DFT results

compound, space group, system, functional, remark, ²⁹Si Fermi contact term [MHz], A_dip(²⁹Si) (A∥ = A_iso + 2A_dip) [MHz]
4H-SiC, P63mc, "S on C's site next to a vacancy of C, 4H polytype, charge +1, spin 1/2, on the hexagonal site of C and the quasi-cubic site of C, about Cs symmetry, nucleus: Si with 2 C at 2.01 Å, 1 Si at 2.33 Å and 1 S at 2.44 Å, 2.66 Å from the atom with the most spin", r2SCAN on HSE06 geometries, the isotropic part lacks core polarization, 56.1, -8.15
diamond cubic Si, Fd-3m, "Au on Si's site next to Ga on Si's site, charge 0, spin 1, about C3v symmetry, nucleus: Si with 4 Si at 2.35 to 2.36 Å, 5.94 Å from the atom with the most spin, mean of 6 alike", r2SCAN on HSE06 geometries, the ground state is unsure; the isotropic part lacks core polarization, -11.2, -2.24
β-Si₃N₄, -, "Hf_Si-Hf_Si pair, charge -1, spin 1/2, about C1 symmetry, nucleus: Si with 4 N at 1.67 to 1.76 Å, 2.99 Å from the atom with the most spin", PBEsol on HSE06 geometries, the isotropic part lacks core polarization, -15.3, -0.48